Formula	Space group	Case	lab value	Theory	Result
RbBa3Ir6O19	P21	-	-	r2SCAN meta-GGA	mass per unit volume 7.69 g/cm3; E_hull (compound itself excluded from the hull) 13 meV/atom; cohesive energy per atom 5.00 eV atom⁻¹; DOS(E_F) 0.22 per eV per atom
Ni3Sc5	P63/mcm	-	-	r2SCAN meta-GGA	mass per unit volume 4.65 g/cm3; cohesive energy per atom 4.57 eV atom⁻¹; DOS(E_F) 0.943 per eV per atom
Ir9La4B2	P-3m1	-	-	r2SCAN+rVV10	mass per unit volume 15.12 g/cm3; E_hull (compound itself excluded from the hull) 10 meV/atom; cohesive energy per atom 7.28 eV atom⁻¹; DOS(E_F) 0.39 per eV per atom
Hg2Ru6Ta11	Cmmm	-	-	r2SCAN meta-GGA	mass per unit volume 15.32 g/cm3; E_hull (compound itself excluded from the hull) 49 meV/atom; cohesive energy per atom 6.88 eV atom⁻¹; DOS(E_F) 0.34 per eV per atom
FeB4O7	Fdd2	-	-	r2SCAN+U	mass per unit volume 3.77 g/cm3; E_hull (compound itself excluded from the hull) 29 meV/atom
strontium peroxide (SrO2)	P2/c	-	SrO2 (I4/mmm): density 4.78 g/cm³	r2SCAN+U+rVV10	mass per unit volume 4.62 g/cm3
indium monosulfide (InS)	Pbca	-	InS (Pnnm): density 5.18 g/cm³	r2SCAN meta-GGA	mass per unit volume 4.66 g/cm3; E_hull (compound itself excluded from the hull) 8 meV/atom; cohesive energy per atom 3.36 eV atom⁻¹
ZrMgN2	R3m	-	-	r2SCAN meta-GGA	mass per unit volume 4.91 g/cm3; E_hull (compound itself excluded from the hull) 85 meV/atom; cohesive energy per atom 5.77 eV atom⁻¹
GaCo3Ce2	P63/mmc	-	-	r2SCAN meta-GGA	mass per unit volume 9.25 g/cm3; E_hull (compound itself excluded from the hull) 142 meV/atom; cohesive energy per atom 4.35 eV atom⁻¹; DOS(E_F) 1.22 per eV per atom
Sn6NiLa2	Fm-3m	-	-	r2SCAN meta-GGA	mass per unit volume 7.53 g/cm3; cohesive energy per atom 4.00 eV atom⁻¹; DOS(E_F) 0.554 per eV per atom
Hf3Cu2Ag	Fd-3m	-	-	r2SCAN meta-GGA	mass per unit volume 12.10 g/cm3; E_hull (compound itself excluded from the hull) 146 meV/atom; cohesive energy per atom 4.97 eV atom⁻¹; DOS(E_F) 0.98 per eV per atom
Ca2C3	C2/m	-	-	r2SCAN meta-GGA	mass per unit volume 2.65 g/cm3; E_hull (compound itself excluded from the hull) -147 meV/atom; cohesive energy per atom 5.68 eV atom⁻¹
Er3Cu3AlSi2	Cmc21	-	-	r2SCAN meta-GGA	mass per unit volume 7.86 g/cm3; E_hull (compound itself excluded from the hull) 39 meV/atom; DOS(E_F) 0.27 per eV per atom
Bi2Se2S	R-3m	-	-	rev-vdW-DF2	mass per unit volume 7.20 g/cm3; E_hull (compound itself excluded from the hull) -6 meV/atom
Cd2MgO3	Cmc21	-	-	r2SCAN meta-GGA	mass per unit volume 5.66 g/cm3; E_hull (compound itself excluded from the hull) 85 meV/atom; cohesive energy per atom 3.80 eV atom⁻¹
Zr3Y2CN4	R3m	-	-	r2SCAN meta-GGA	mass per unit volume 6.54 g/cm3; E_hull (compound itself excluded from the hull) 16 meV/atom; cohesive energy per atom 6.99 eV atom⁻¹; DOS(E_F) 0.21 per eV per atom
SnPdSrSe2S2	P4/nbm	-	-	r2SCAN meta-GGA	mass per unit volume 4.75 g/cm3; E_hull (compound itself excluded from the hull) 26 meV/atom; cohesive energy per atom 3.87 eV atom⁻¹
CdAu2	Cmcm	-	-	r2SCAN meta-GGA	mass per unit volume 15.33 g/cm3; E_hull (compound itself excluded from the hull) 6 meV/atom; cohesive energy per atom 2.81 eV atom⁻¹; DOS(E_F) 0.28 per eV per atom
ZrAlTe	P4/nmm	-	-	r2SCAN+rVV10	mass per unit volume 6.12 g/cm3; cohesive energy per atom 4.78 eV atom⁻¹; DOS(E_F) 0.442 per eV per atom
WSc2O6	P312	-	-	r2SCAN+U	mass per unit volume 5.84 g/cm3
LaRuAl	P4/nmm	-	-	r2SCAN meta-GGA	mass per unit volume 6.92 g/cm3; E_hull (compound itself excluded from the hull) 73 meV/atom; cohesive energy per atom 5.11 eV atom⁻¹; DOS(E_F) 0.65 per eV per atom
Al7Ge2P7	R3m	-	-	r2SCAN+rVV10	mass per unit volume 2.75 g/cm3; E_hull (compound itself excluded from the hull) 87 meV/atom; cohesive energy per atom 4.25 eV atom⁻¹
PdMgBr6	P-31c	-	-	r2SCAN meta-GGA	mass per unit volume 4.40 g/cm3; E_hull (compound itself excluded from the hull) -19 meV/atom; cohesive energy per atom 2.57 eV atom⁻¹
indium germanate (In2Ge2O7)	C2/m	spin polarization neglected	-	r2SCAN meta-GGA	mass per unit volume 5.66 g/cm3; cohesive energy per atom 4.75 eV atom⁻¹